compound; symmetry; system; theory; remark; result
HfWO₄; Cmmm; -; r²SCAN+U and HSE06; -; "position of the strongest infrared absorption band 330 cm^-1; IR intensity of the most intense mode 2236 km/mol; total intensity of the IR-active modes 7393 km/mol; maximum polar-mode LO frequency ω_LO 746 cm^-1"
rubidium hexachloroplumbate (Rb₂PbCl₆); Fm-3m; conduction electrons; r²SCAN + spin-orbit coupling; -; "Seebeck coefficient S at T = 600 K and doping concentration 1e+18 cm⁻³ -471 uV/K; Seebeck coefficient S at T = 600 K and doping concentration 1e+19 cm⁻³ -277 uV/K; Seebeck coefficient S at T = 600 K and doping concentration 1e+20 cm⁻³ -111 uV/K"
La₂Hf₂O₅Te₂; I4/mmm; absolute temperature 300 K; r²SCAN+rVV10; -; "median MFP of heat-carrying phonons 45 nm; median group velocity of heat-carrying phonons 2.2 km s⁻¹; median lifetime of heat-carrying phonons 19 ps"
orthorhombic holmium orthoferrite; -; absolute temperature 600 K; r²SCAN+U; -; "third- to second-order force ratio F_3/F_2 in percent at classical thermal displacements 20; four-phonon scattering as a percentage of all scattering of heat-carrying phonons 16; percentage of lattice thermal conductivity from wave-like tunnelling 24"
YRu2P2; I4/mmm; -; r²SCAN; -; "Y-projected ⟨ω_ph⟩ 135 cm^-1; Ru-projected ⟨ω_ph⟩ 194 cm^-1; P-projected ⟨ω_ph⟩ 321 cm^-1"
PdSnF6; R-3; at 300 K; r²SCAN; -; "median MFP of heat-carrying phonons 21 nm; median group velocity of heat-carrying phonons 2.7 km s⁻¹; median lifetime of heat-carrying phonons 7.9 ps"
copper(II) bromide (CuBr₂); C2/m; absolute temperature 300 K; r²SCAN+rVV10; -; "median heat-carrier speed in the least thermally conductive direction 0.93 km s⁻¹; median lifetime of the phonons responsible for heat conduction along the hardest heat-flow direction 17 ps"
Na₂SnGe₂O₆(OH)₂; P-1; hole transport; HSE06 + spin-orbit coupling; The holes are so heavy that they may hop rather than move in bands, which the calculation assumes; "Seebeck coefficient S at T = 300 K and doping concentration 1e+18 cm⁻³ 746 uV/K; Seebeck coefficient S at T = 300 K and doping concentration 1e+19 cm⁻³ 547 uV/K; Seebeck coefficient S at T = 300 K and doping concentration 1e+20 cm⁻³ 348 uV/K; Seebeck coefficient S at T = 300 K and doping concentration 1e+21 cm⁻³ 142 uV/K"